r2SCAN on HSE06 geometries predicts that Co at the Mg position (Co_Mg) in rock-salt MgO (charge +2, spin 1/2, about D3d symmetry, nucleus: Co with 6 O at 1.92 Å, part of the defect and with the most spin) (remark: transition-metal guests' couplings missed their lab check; the orbital term is left out, and may be large; in a test radical the isotropic part was over 25% off the all-electron value) has a ⁵⁹Co Fermi contact coupling constant of -98.1 MHz and an anisotropic ⁵⁹Co hyperfine parameter b (A∥ = a + 2b) of 104 MHz.
HSE predicts that Co at the Si position (Co_Si) in zinc-blende Si0.5Ge0.5 (F-43m) (an ordered alloy, charge 0, spin 1/2, about C3v symmetry, nucleus: Co with 4 Ge at 2.35 to 2.40 Å, part of the defect and with the most spin) (remark: transition-metal guests' couplings missed their lab check; may be spin-contaminated; the orbital term is left out, and may be large) has a ⁵⁹Co Fermi contact coupling constant of -116 MHz and an anisotropic ⁵⁹Co hyperfine parameter b (A∥ = a + 2b) of 58.8 MHz.
HSE predicts that Co at the Al position (Co_Al) in wurtzite AlN (charge 0, spin 2, about Cs symmetry, nucleus: Co with 4 N at 1.93 to 1.96 Å, part of the defect and with the most spin) (remark: transition-metal guests' couplings missed their lab check; the orbital term is left out, and may be large) has a ⁵⁹Co Fermi contact coupling constant of -129 MHz and an anisotropic ⁵⁹Co hyperfine parameter b (A∥ = a + 2b) of 44.3 MHz.